Compound; Space group; Case; Theory; Electron band mass [mₑ]
PbAl2TiO6; I-42m; at 5 GPa; AM05; 1.42
hexagonal SnMgS2; P-6m2; -; LDA; 0.23
Bi5SbSeTe8; -; two-dimensional (2D) nanosheet, +1% in-plane biaxial strain; MS2; 0.10
trigonal ordered W0.75Mo0.25S0.5Se1.5; P3m1; -1.6% (0001) biaxial strain; PBE+D3(BJ); 0.62